1. beta-Si3N4 (P63/m), O on N's site next to interstitial O, on the N site with 3 Si neighbours at a mean 1.74 Å, net spin 1 μB at charge -2 and 0 μB at charge -3: HSE06 (remark: one charge is never the lowest (negative U)) mass-weighted atomic displacement between the relaxed -2 and -3 charge states 5.40 amu^½ Å, maximum atomic displacement between charge states -2 and -3 1.00 Å
2. 4H-SiC(0001) surface with every top Si atom bearing one H, once 4.1 HCl/nm² have been adsorbed, 0.98 nm² supercell: r2SCAN+rVV10 (remark: a rebuilt layer, which a real surface needn't reach; on the hexagonally stacked one of this polytype's two terraces) broken backbonds per supercell 5
3. reaction [CrO₂(OH)₂] + C₂H₅NO₂ ⇌ [CrO₃(C₂H₅NO₂)] + H₂O in aqueous solution, ligand, in any protonation state: glycinate: ωB97M-V/SMD//B3LYP-D4 with 12 explicit outer waters (remark: not checked against measurements, and ωB97M-V/SMD's mean absolute error on binding constants is 2.5 log units; a species often fell apart among outer waters) log K value for the reaction at 25 °C 5.1, standard Gibbs energy of reaction (Δ_rG°) at 25 °C -29.3 kJ mol⁻¹
4. thermal ALD of Ru on Ru(10-11) from Ru(C6H6)(chd), then CH3OH, doses: 10 Pa for 2 s then 100 Pa for 10 s, with 5 s purges, chd: 1,3-cyclohexadiene: a mean-field microkinetic model on r2SCAN+rVV10//rev-vdW-DF2 (worse than guessing on published processes) (remark: this model missed its lab check; the model has no sink for the precursor's carbon, so any that stays limits growth; unlimited, CVD-like growth from an endless supply of gas, with solid C favoured; not yet steady) net Ru gain per ALD cycle at a substrate temperature of 100 °C 0.22 atoms/nm²
5. amorphous In-Ga mixed oxide with a molar In-to-Ga ratio of 1:1, O atom (neighbours Ga at 1.79 Å (which has 4 O), Ga at 1.89 Å (3 O), Ga at 2.00 Å (5 O); 2.77 Å from the defect) at an O vacancy with one H 3.0 Å away (charge +1; as H on metal; the missing O was bonded to 2 In and 2 Ga; the metals nearest to the vacant site are In at 2.2 Å, Ga at 2.4 Å, Ga at 2.4 Å, In at 2.8 Å and Ga at 3.4 Å): r2SCAN ΔSCF (remark: not checked against measurements; a learned potential made the glass; without the cell's charged background, about 0.2 eV higher per unit of positive charge) O 1s chemical shift in binding energy, referenced to the average of all O sites in the defect-free film 0.49 eV
6. a-In–Ga–Zn–O with cation ratio In:Ga:Zn = 10:1:1, O atom (bonded to 3 In and 1 Zn at 2.02 to 2.16 Å), melt-quench model no. 6, without defects: r2SCAN (remark: such values missed their lab check; a learned potential made the glass; the sign means little, as η is near 1) ¹⁷O NMR quadrupolar coupling parameter C_Q -1.19 MHz, EFG asymmetry parameter η 0.92
7. amorphous SnO2, reaction Sn-O + H2O → Sn-OH + H-O of one molecule with one Sn-O bond, at one 2.05 Å bond picked for a low transition state, with the attacked Sn bonded to 5 O, and the leaving O to 3 Sn at angles of 106° and 126° to the bond: rev-vdW-DF2 on r2SCAN+rVV10 geometries (remark: barely checked against measurements; a learned potential made the glass; other bonds change too; probably about 0.2 eV too low, to judge by coupled cluster on molecules; the search is unsure in glasses with a metal; the attacked bond doesn't fully break) ΔE‡ (relative to the separated gas molecule and glass) -0.32 eV
8. COOH coadsorbed with acac on Rh(111) (acac preadsorbed at 1.3 nm⁻²), 1.57 nm² cell, acac: acetylacetonate: r2SCAN+rVV10//rev-vdW-DF2 (remark: the same calculation in rev-vdW-DF2 missed its lab check on clean surfaces; the slab's lower magnetic state isn't used; the clean surface's cell may differ in width) ΔE_ads relative to the clean surface (positive = weaker adsorption) -0.22 eV
9. zinc-blende GaSb, magnesium in an interstitial position (Mgᵢ), +2 charge state, 1 × 10²⁰ defects per cm³, at 300 K within the relaxation time approximation, excluding scattering by free carriers: PBEsol (partly with r2SCAN force constants) + T-matrix and Boltzmann transport (remark: the same calculation in r2SCAN missed its lab check on dopants that give free carriers; the defect's scattering is probably a little low; the host's gap nearly or wholly closes in this functional) upper cutoff frequency for 50% of the cumulative phonon thermal conductivity 1.1 THz, phonon mean free path at 50% cumulative thermal conductivity 520 nm
10. hydrolytic cleavage of the germanium–oxygen bond of the GeO₂ model compound Ge(OH)₃-OGe(OH)₃ by H2O in an aqueous medium, neat H₂O, associative path, 2 added explicit H₂O: r2SCAN-D4/SMD//B3LYP-D4 (remark: this method missed its lab check; the change with temperature is unreliable) per-bond log10 TST rate (rate in s⁻¹) in water alone at T = 80 °C 5.0, per-bond log10 TST rate (rate in s⁻¹) in water alone at T = 160 °C 4.4
11. amorphous Ga-Zn mixed oxide with a molar Ga-to-Zn ratio of 1:1, O atom (bonded to 1 Ga and 3 Zn; 3.79 Å from the defect) at an O vacancy (charge 0; the missing O was bonded to 2 Ga and 1 Zn; nearest metals Ga at 1.4 Å, Zn at 1.8 Å, Ga at 2.0 Å, Zn at 3.1 Å and Zn at 3.2 Å): r2SCAN (remark: such values missed their lab check; a learned potential made the glass) ¹⁷O NMR quadrupolar coupling parameter C_Q 1.89 MHz, EFG asymmetry parameter η 0.82
12. gaseous LaCl2(SH), name: dichloro(sulfanyl)lanthanum: binary-encounter-Bethe (BEB) theory on G0W0 levels//ωB97X-D3(BJ) (remark: not checked against measurements) maximum total ionisation cross section by electron impact 17.0 Å², electron ionization (EI) cross-section peak energy 64 eV
13. amorphous In-Zn mixed oxide with a molar In-to-Zn ratio of 1:3, Zn atom (bonded to 4 O; 3.56 Å from the defect) at an O vacancy holding two H (charge 0; as two H on metals; the missing O was bonded to 4 Zn; nearest metals Zn at 1.7 Å, Zn at 2.0 Å, Zn at 2.5 Å, Zn at 3.1 Å and Zn at 3.4 Å): HSE06 on r2SCAN geometries (remark: such values missed their lab check; a learned potential made the glass; includes a lasting rearrangement of the glass) ⁶⁷Zn NMR quadrupolar coupling parameter C_Q -18.8 MHz
14. H–Si(100)(2×1) with one Si–H bond per dimer atom, V atom (in Cl2OV; bonded to O and 2 Cl, and to Si of the surface) of the adsorbed product of the step Si-H* + VOCl3 → Si-VOCl2* + HCl, areal coverage of 0.85 per square nanometer: HSE06 ΔSCF on r2SCAN+rVV10 geometries (remark: its lab check passed, but had no case like this; its calibration, in a metal, may not carry over; the product may have lower forms; less sure, as electrons probably drifted into a level that the hole pulls down; less sure for a transition metal in a compound) V 2p3/2 core ionization energy (relative to the vacuum level of the surface with no adsorbate, calibrated using one experimental peak) 519.73 eV
15. wurtzite AlN (P63mc), Li on Al's site next to Ti on Al's site, charge 0, spin 1/2, about Cs symmetry, nucleus: Li with 4 N at 1.94 to 2.34 Å, part of the defect, 2.34 Å from the atom with the most spin: r2SCAN on HSE06 geometries a_iso(⁷Li) -8.34 MHz, ⁷Li dipolar hyperfine coupling T (A∥ = a_iso + 2T) 2.47 MHz, C_Q(⁷Li) -0.36 MHz, site spin magnetisation (Voronoi-cell integration) 0.021 electrons
16. In₃AlAs₄ (P4̄3m, No. 215), rhenium incorporated on the aluminum sublattice (Re_Al), atomically ordered alloy: HSE06 lowest stable charge state q 0.00 e
17. amorphous In-Ga oxide (In:Ga = 1:5), Ga atom (with a share of the trapped electrons; neighbours O at 1.95, 1.97 and 2.00 Å; H at 1.77 Å; nearest metal Ga at 2.52 Å; 1.34 Å from the defect) at an O vacancy holding one H (charge -1; as H on metal; the missing O was bonded to 1 In and 2 Ga; nearest metals Ga at 1.3 Å, Ga at 2.0 Å, In at 2.2 Å, Ga at 3.5 Å and Ga at 3.6 Å): HSE06 on r2SCAN geometries (remark: such values missed their lab check; a learned potential made the glass; metals trap two of the electrons, and in HSE06 such forms are almost never as stable as charge +1) ⁷¹Ga quadrupole coupling C_Q (eQV_zz/h) 18.1 MHz, EFG asymmetry parameter η 0.81
18. Al(EtCp)Cl2 adsorbed on Al-terminated NiAl(100): rev-vdW-DF2 (remark: this method missed its lab check on binding energies; an adsorbate's ring lies on the surface, and has nearly left its metal) adsorption free energy in the harmonic approximation at 200 °C and 10 Pa -1.94 eV, adsorption free energy in the harmonic approximation at 300 °C and 10 Pa -1.65 eV, adsorption free energy in the harmonic approximation at 400 °C and 10 Pa -1.36 eV
19. cleavage of SiHCl₃* into SiHCl₂* + Cl* on a NiSi₂(111) slab terminated by Si and pre-covered by 5.2 CH₂CHCH₂ per nm², supercell area of 1.15 nm²: rev-vdW-DF2 (remark: the layer has a lower arrangement that the search missed; the surface itself rearranges; the search may have missed a lower arrangement of the layer; the barrier may be too low, as DFT didn't follow the whole path) d(Si–Cl) at the transition state for the bond being cleaved 2.61 Å, rigid-slab imaginary frequency at the first-order saddle point, given as a positive number 119 1/cm, net charge on the adsorbate at the saddle point (Bader partitioning) -0.54 e, change in forward activation energy on including zero-point energy -0.05 eV
20. tetragonal SrTiO₃, silver incorporated on the titanium sublattice (Ag_Ti), N↑ − N↓ equivalent to 1 μB at q = 0 and 2 μB at q = -1: HISS (remark: one charge is never the lowest (negative U); the carrier changes its orbital on the way; depends on the cell's size; may include a distortion of the host itself; from an extrapolated curve; such barriers missed their lab check, and real ones can be far lower) height of the crossing point above the initial-state minimum in the configuration coordinate diagram, hole capture at q = -1 0.00 eV
21. bare C-type (bixbyite) Y₂O₃(111), etch step *YF + HF(g) → *YF-F + H (on 1 O) (HF splitting its H-F bond; once the site has reacted with 1 HF), cell area 1.94 nm²: HSE06-D3(BJ)//r2SCAN+rVV10 calculated energy gap E_g of the thin slab with its surface states prior to the reaction 4.37 eV, highest occupied level of the slab relative to the vacuum level before reaction -6.24 eV, E_LUMO − E_vac of the slab before reaction -1.86 eV, calculated thin-slab band gap including surface states with the products adsorbed 4.39 eV
22. bare (0001) surface of hexagonal La₂O₃, reaction La* + BF3(g) → [1 B in La's place]* + LaF3(g) at a top La atom (originally bonded to 6 O), 1.20 nm² supercell: rev-vdW-DF2//r2SCAN+rVV10 (remark: not checked against measurements) reaction energy ΔE of the surface conversion 1.40 eV
23. bare β-Ga2O3(010), ordered monolayer of the amine C18H39N (R-NH2 → RNH2*, R = octadecyl), 4.37 molecules per nm², 3 per cell: optB88-vdW on rev-vdW-DF2 geometries (remark: not checked against measurements; the uncoated surface has a lower, rebuilt form; includes a rearrangement of the surface) energy of reaction per attached molecule starting from the unfunctionalised substrate and the gas (negative if downhill) -3.68 eV
24. a-In–Ga–Zn–O with cation ratio In:Ga:Zn = 2:1:2, O atom (bonded to 2 In and 1 Zn; 1.71 Å from the defect) at interstitial H (charge -1; as a hydroxyl; nearest metals Zn at 2.5 Å, In at 2.7 Å, In at 2.8 Å, In at 3.0 Å and Zn at 3.1 Å): r2SCAN (remark: such values missed their lab check; a learned potential made the glass; metals trap two of the electrons, and in HSE06 such forms are almost never as stable as charge +1; includes a lasting rearrangement of the glass) ¹⁷O NMR quadrupolar coupling parameter C_Q 4.28 MHz, EFG asymmetry parameter η 0.88
25. reaction MoCp2Cl2* + Si* → MoCp2Cl* + SiCl* on Mo(110) precovered with 11.4 Si per nm², supercell area of 1.75 nm²: harmonic transition-state theory on r2SCAN+rVV10//rev-vdW-DF2 (remark: the same calculation in rev-vdW-DF2 missed its lab check on clean surfaces' barriers; the surface itself rearranges; may be too fast, as any rise to the separated fragments isn't counted) log10(k_f/s⁻¹) at 200 °C, per site at unit coverages 3.0, log10(k_f/s⁻¹) at 300 °C, per site at unit coverages 4.9, log10(k_f/s⁻¹) at 400 °C, per site at unit coverages 6.2
26. Ge(111) with a monolayer of H (one on each outermost Ge atom), etch step (*Ge)GeH2F + HF(g) + H2O(g) → *GeH + GeH2F2(g) + H2O(g) (HF breaking the last Ge-Ge back bond, with H2O as the proton's relay), cell area 1.25 nm²: rev-vdW-DF2//r2SCAN+rVV10 (remark: r2SCAN+rVV10 missed its lab check on barriers; a higher saddle may lie on the way; the saddle covers only part of the step) ΔE‡ relative to the adsorbed reactants 1.41 eV, TS energy relative to isolated reactants 0.49 eV, reverse barrier from the adsorbed products 0.94 eV
27. amorphous In-Zn mixed oxide with a molar In-to-Zn ratio of 1:2, O atom (bonded to 2 In and 2 Zn; to 1 In and 3 Zn without the defect; 1.95 Å from the defect) at an O vacancy holding one H (charge -1; as H on metal; the missing O was bonded to 3 In and 2 Zn; nearest metals In at 1.8 Å, Zn at 2.1 Å, In at 2.3 Å, In at 2.8 Å and Zn at 2.9 Å): r2SCAN (remark: such values missed their lab check; a learned potential made the glass; it may ionize in a larger cell; metals trap two of the electrons, and in HSE06 such forms are almost never as stable as charge +1) ¹⁷O NMR quadrupolar coupling parameter C_Q 1.01 MHz, EFG asymmetry parameter η 0.74
28. an O vacancy near the interface of HfO2/SiO2 on Si(001) (model 2), 4.6 Å into the amorphous HfO2 from interface 3, the second interface of SiO2 with HfO2, at a site bonded to 3 Hf, Fermi level at the VBM of Si, against O2 molecules: r2SCAN (remark: one site in one model; not converged with the cell's size; not checked against measurements) defect formation energy in charge state +1 6.01 eV
29. gaseous SiMeF3, name: trifluoro(methyl)silane: G0W0@ωB97X-D3(BJ)//ωB97X-D3(BJ) BE of occupied level 7 (levels counted from the highest, degeneracies grouped) 18.3 eV
30. amorphous SiO₂ with a surface OH density of 4.1 nm⁻², etch step (*O)2SiF2 + ClF3(g) → (*O)SiF3 + *OClF2 (ClF3 breaking the Si-O back bond; once the site has reacted with 1 HF), Si site with initial bond lengths Si-F 1.57, 1.58 Å and Si-O 1.60, 1.61 Å, breaking the 1.61 Å bond, 1.45 nm² cell: r2SCAN+rVV10 (remark: one patch of a glass that a learned potential made; one site of one small amorphous model; the surface is metastable, as it has a lower form) calculated energy gap E_g of the thin slab with its surface states prior to the reaction 6.33 eV, calculated band gap of the thin slab at the transition state, including surface states 2.31 eV, calculated thin-slab band gap including surface states with the products adsorbed 3.65 eV
31. wurtzite GaN (P6₃mc, No. 186), defect pair of phosphorus incorporated on the nitrogen sublattice and arsenic incorporated on the nitrogen sublattice (P_N–As_N), lowest-energy configuration for each charge state: r2SCAN (remark: not checked against measurements) lowest principal value of the elastic dipole tensor for q = +2, E_F = E_VBM (positive = expansive) 21.4 eV, intermediate principal double-force moment of the defect (elastic dipole, positive = expansive), charge +2, Fermi level at the top of the valence band 42.5 eV, maximum principal elastic dipole, charge +2, E_F − E_VBM = 0 (positive for expansion) 46.4 eV
32. C2H5SH adsorbed on the clean GaP(110) surface, adsorbed without dissociation, 0.80/nm²: r2SCAN+rVV10 surface distortion energy 0.20 eV, energy cost of distorting the adsorbate from its free geometry to its adsorbed geometry 0.05 eV, interaction energy between the deformed adsorbate and the deformed surface -1.39 eV, nonlocal dispersion component of E_ads -0.26 eV